Calculated properties

cubic AlMoWTi (F-43m, No. 216), neutral missing W atom, supercell of 32 atoms by DFT-r2SCAN => N(E) within ~0.4 eV of EF 0.737 states/eV per atom
VW5Mo6 (Immm), (001) surface, 6.6 Å film by r²SCAN+SOC (remark: doubtful: it includes the strain energy of another functional's geometry) => surface energy σ 3.4 J m⁻²
rhombohedral Ti2CaSrF12 (R-3m, No. 166) by r²SCAN+D3(BJ)-ATM (remark: doubtful: the cell and its end members may not have kept one structure) => energy relative to the composition-weighted average of SrTiF6 and CaTiF6 in their R-3m forms -2.347 meV atom⁻¹
monoclinic Sn3TiS3Se5 (Pm, No. 6) by DFT (LDA) (remark: doubtful: it includes the strain energy of another functional's geometry) => E_f -0.6 eV atom⁻¹
rhombohedral Cs4AsI (R-3m, No. 166), Te-for-As substitution, 1 out of 4 by DFT-PBEsol => N(E) within ~0.4 eV of EF 0.312 states/eV per atom
orthorhombic InScMgS4 (Imma, No. 74) by PBEsol0 => calculated widest band gap in the vicinity of the Fermi level 2.309 eV, calculated energy gap between occupied and unoccupied states 2.309 eV
tetragonal AlGa2Ta(100) (I4/mmm, No. 139), 3.8 Å thick film by optB88-vdW (remark: doubtful: it includes the strain energy of another functional's geometry) => surface energy σ 1.7 J m⁻²
GeAs2Te4 (R-3m), Sb substituting for Ge, 1 in 4 by DFT-HSE06 (remark: doubtful: it includes the strain energy of another functional's geometry) => substitution energy 0.5 eV